First-principles data

We ran r2SCAN with semicore states on an O atom (bonded to 1 In, 1 Ga and 1 Zn at 1.82 to 2.11 Å) in amorphous InGaZnO4 generated with a cooling rate of 270 K/ps (no defects, quench #7) (remark: such values missed their lab check; a learned potential made the glass) and found that its electric quadrupole coupling constant C_Q of the O-17 nucleus is 3.95 MHz.
When an O atom (bonded to 2 In, 1 Ga and 1 Zn; 2.66 Å from the defect) at an O vacancy holding one H (charge +1; as H on metal; the missing O was bonded to 1 Ga and 2 Zn; nearest metals Ga at 1.8 Å, Zn at 2.0 Å, Zn at 2.3 Å, Zn at 2.9 Å and Zn at 3.2 Å) in amorphous In-Ga-Zn oxide (In:Ga:Zn = 5:1:3) is calculated with HSE06 on r2SCAN geometries (remark: such values missed their lab check; a learned potential made the glass; the sign means little, as η is near 1), the electric quadrupole coupling constant C_Q of the O-17 nucleus is 1.66 MHz.
When an O atom (bonded to 2 In and 2 Zn; to 1 In, 1 Ga and 2 Zn without the defect; 3.48 Å from the defect) at interstitial H (charge -1; as a hydroxyl; nearest metals In at 2.6 Å, In at 2.6 Å, Ga at 2.7 Å, Zn at 2.8 Å and In at 3.1 Å) in amorphous In-Ga-Zn-O (In:Ga:Zn = 3:1:2) is calculated with LAK on r2SCAN geometries (remark: such values missed their lab check; a learned potential made the glass; it may ionize in a larger cell; metals trap two of the electrons, and in HSE06 such forms are almost never as stable as charge +1), the electric quadrupole coupling constant C_Q of the O-17 nucleus is 3.04 MHz.
We ran r²SCAN on an O atom (bonded to 1 In and 3 Zn; 3.23 Å from the defect) at interstitial H (charge -1; as a hydroxyl; nearest metals Zn at 2.3 Å, Zn at 2.6 Å, Zn at 2.6 Å, Zn at 2.6 Å and Zn at 2.7 Å) in amorphous In-Zn-O with In:Zn = 1:2 (remark: such values missed their lab check; a learned potential made the glass; it may ionize in a larger cell; metals trap two of the electrons, and in HSE06 such forms are almost never as stable as charge +1) and found that its electric quadrupole coupling constant C_Q of the O-17 nucleus is -2.77 MHz and its ηQ is 0.31.
When an O atom (of a hydroxyl; neighbours In at 2.13 Å (which has 5 O), In at 2.37 Å (5 O), In at 2.45 Å (6 O); H at 0.980 Å; 0.98 Å from the defect) at interstitial H (charge -1; as a hydroxyl; nearest metals In at 2.4 Å, Zn at 2.5 Å, In at 2.5 Å, In at 2.8 Å and In at 2.9 Å) in amorphous In-Ga-Zn-O (In:Ga:Zn = 4:1:1) is calculated with LAK on r2SCAN geometries (remark: such values missed their lab check; a learned potential made the glass; metals trap two of the electrons, and in HSE06 such forms are almost never as stable as charge +1; includes a lasting rearrangement of the glass), the electric quadrupole coupling constant C_Q of the O-17 nucleus is -5.71 MHz and the ηQ is 0.55.
We ran LAK on r2SCAN geometries on an O atom (bonded to 2 Ga and 1 Zn at 1.86 to 1.98 Å) (the higher in coupling of 2 such) in amorphous In-Ga-Zn-O (In:Ga:Zn = 1:3:2) (no defects, quench #4) (remark: such values missed their lab check; a learned potential made the glass) and found that its electric quadrupole coupling constant C_Q of the O-17 nucleus is 5.89 MHz.
When an O atom (bonded to 2 In and 1 Ga; 2.70 Å from the defect) at interstitial H (charge -1; as H on metal; nearest metals In at 1.8 Å, In at 2.0 Å, In at 3.0 Å, Ga at 3.0 Å and Zn at 3.2 Å) in amorphous In-Ga-Zn oxide (In:Ga:Zn = 2:1:2) is calculated with r²SCAN (remark: such values missed their lab check; a learned potential made the glass; usually not the lowest form at this charge), the electric quadrupole coupling constant C_Q of the O-17 nucleus is 5.11 MHz and the ηQ is 0.27.
We ran LAK on r2SCAN geometries on an O atom (bonded to 3 In and 1 Zn at 1.98 to 2.24 Å) in amorphous In-Zn oxide (In:Zn = 1:1) (defect-free, quenched sample 1) (remark: such values missed their lab check; a learned potential made the glass; the sign means little, as η is near 1) and found that its electric quadrupole coupling constant C_Q of the O-17 nucleus is -1.95 MHz.
When an O atom (bonded to 4 Zn; 2.64 Å from the defect) at interstitial H (charge -1; as H on metal; nearest metals Zn at 1.7 Å, Zn at 1.8 Å, Zn at 2.4 Å, Zn at 2.6 Å and Zn at 2.6 Å) in amorphous In-Ga-Zn-O (In:Ga:Zn = 1:1:4) is calculated with LAK on r2SCAN geometries (remark: such values missed their lab check; a learned potential made the glass; usually not the lowest form at this charge), the electric quadrupole coupling constant C_Q of the O-17 nucleus is 2.91 MHz.
We ran r²SCAN on an O atom (bonded to 3 In and 1 Ga at 1.90 to 2.35 Å) in amorphous In-Ga oxide (In:Ga = 3:1) (defect-free, quenched sample 3) (remark: such values missed their lab check; a learned potential made the glass) and found that its electric quadrupole coupling constant C_Q of the O-17 nucleus is -3.11 MHz and its ηQ is 0.48.
We ran r²SCAN on an O atom (bonded to 3 In; 3.25 Å from the defect) at an O vacancy (charge 0; the missing O was bonded to 4 In; nearest metals In at 1.8 Å, In at 2.0 Å, In at 2.6 Å, In at 3.0 Å and In at 3.7 Å) in a-In2O3 (remark: such values missed their lab check; a learned potential made the glass; it may ionize in a larger cell) and found that its electric quadrupole coupling constant C_Q of the O-17 nucleus is 5.71 MHz and its ηQ is 0.19.
We ran r²SCAN on an O atom (bonded to 3 In; to 4 In without the defect; 2.80 Å from the defect) at an O vacancy (charge +2; the missing O was bonded to 2 In, 1 Ga and 1 Zn; nearest metals Ga at 2.1 Å, In at 2.4 Å, In at 2.5 Å, Zn at 2.7 Å and In at 3.0 Å) in amorphous In-Ga-Zn-O (In:Ga:Zn = 4:2:3) (remark: such values missed their lab check; a learned potential made the glass) and found that its electric quadrupole coupling constant C_Q of the O-17 nucleus is 4.88 MHz and its ηQ is 0.49.
We ran HSE06 on r2SCAN geometries on an O atom (bonded to 1 Ga and 3 Zn; 3.55 Å from the defect) at an O vacancy (charge 0; the missing O was bonded to 1 Ga and 3 Zn; nearest metals Zn at 1.5 Å, Ga at 1.7 Å, Zn at 1.8 Å, Zn at 2.5 Å and Ga at 3.3 Å) in amorphous Ga-Zn-O with Ga:Zn = 1:1 (remark: such values missed their lab check; a learned potential made the glass; the sign means little, as η is near 1) and found that its electric quadrupole coupling constant C_Q of the O-17 nucleus is -1.84 MHz.
When an O atom (bonded to 3 In and 1 Ga at 1.85 to 2.58 Å) in amorphous In-Ga-Zn-O (In:Ga:Zn = 2:1:1) (no defects, quench #7) is calculated with r²SCAN (remark: such values missed their lab check; a learned potential made the glass; the sign means little, as η is near 1), the electric quadrupole coupling constant C_Q of the O-17 nucleus is 2.13 MHz and the ηQ is 0.97.
When an O atom (bonded to 2 In and 1 Ga; 2.29 Å from the defect) at interstitial H (charge -1; as a hydroxyl; nearest metals In at 2.6 Å, In at 2.7 Å, In at 2.7 Å, Zn at 2.8 Å and Ga at 2.9 Å) in amorphous In-Ga-Zn-O (In:Ga:Zn = 5:1:6) is calculated with LAK on r2SCAN geometries (remark: such values missed their lab check; a learned potential made the glass; metals trap two of the electrons, and in HSE06 such forms are almost never as stable as charge +1; includes a lasting rearrangement of the glass; the sign means little, as η is near 1), the electric quadrupole coupling constant C_Q of the O-17 nucleus is -4.80 MHz.
We ran r2SCAN with semicore states on an O atom (bonded to 4 In at 2.11 to 2.30 Å) (the higher in coupling of 2 such) in amorphous In-Ga-Zn-O (In:Ga:Zn = 10:1:1) (no defects, quench #3) (remark: such values missed their lab check; a learned potential made the glass) and found that its electric quadrupole coupling constant C_Q of the O-17 nucleus is 2.21 MHz.